Calculated properties

rhombohedral Ta$_{2}$CN (R3m) / DFT-r2SCAN / density 14.63 g/cm3 / energy relative to the most stable decomposition products 129 meV atom⁻¹ / atomization energy per atom 7.97 eV per atom / N(E$_{F}$) 0.40 per eV per atom
Ca3B2O4F4 (C2) / r2SCAN+rVV10 / density 3.00 g/cm3 / energy relative to the most stable decomposition products 125 meV atom⁻¹ / atomization energy per atom 6.09 eV per atom
cubic MgMnAu$_{2}$ intermetallic (Fm$\bar{3}$m) / DFT-r2SCAN / density 11.60 g/cm3 / energy relative to the most stable decomposition products 23 meV atom⁻¹ / atomization energy per atom 3.40 eV per atom / N(E$_{F}$) 0.35 per eV per atom
trigonal rubidium lithium cobalt fluoride (Rb$_{2}$LiCoF$_{6}$) (P$\bar{3}$m1) / r2SCAN+U / density 4.01 g/cm3 / energy relative to the most stable decomposition products 26 meV atom⁻¹